Simulation summary

cubic Ra2ZnSeO6 (#225), lattice parameters set to Ra2ZnTeO6 values / DFT-LDA / lowest optical phonon frequency at Γ (imaginary shown as negative) -54.04 cm-1
TaSi2 (Fddd) / HISS (remark: without LO-TO splitting) / ω_max(Γ) 468 cm-1
cubic CuRh2Al (#225) / r2SCAN meta-GGA / lowest optical phonon frequency at Γ (imaginary shown as negative) 185.9 cm-1
tetragonal NbIrCo2 (#123), biaxially strained by +1.6% in the (110) plane / HSE06 hybrid DFT (remark: without LO-TO splitting) / ω_max(Γ) 262 cm-1
monoclinic ScGe (#11) / PET-OMAD-S (machine-learned potential) / frequency of the highest optical mode at Γ in the computed cell 276.8 cm-1
L21 TiCu2Al / r2SCAN meta-GGA / E_form -0.34 eV atom⁻¹
anatase-type ZrO2 (I41/amd), at 12 GPa / HSE06 hybrid DFT / a 3.947 angstrom / lattice parameter c 10.38 angstrom / calculated density 5.064 g/cc / average nearest-neighbor distance 2.031 angstrom / distance from oxygen to the closest atom in its first coordination shell 2.031 angstrom / longest O bond length in the first coordination shell 2.112 angstrom [measured: ZrO2 (phase not stated) at ambient pressure: density 5.82 g/cm³ (300 K)]
rhombohedral ZnCrF6 (#148) / HSE06 hybrid DFT / largest single-site spin moment (m_max) 1.735 Bohr magnetons
tetragonal CsCdBi (#129), under +3.6% shear between [100] and [001] / DFT-LDA / electronic density of states near the Fermi level (within about 0.2 eV) 0.116 states/eV per atom / E_strain 0.672 meV atom⁻¹ / shear stress σ_s 0.179 GPa
rhombohedral SrCO3 (#160) / PBE0-1/3 / lowest optical phonon frequency at Γ (imaginary shown as negative) 97.73 cm-1
rhombohedral CdHgZn3S5 (#160) / r2SCAN meta-GGA / atomic volume 21.9 Å3/atom
orthorhombic B5N2As3 (#44) / HSE06 hybrid DFT / electron effective mass 0.34 m_e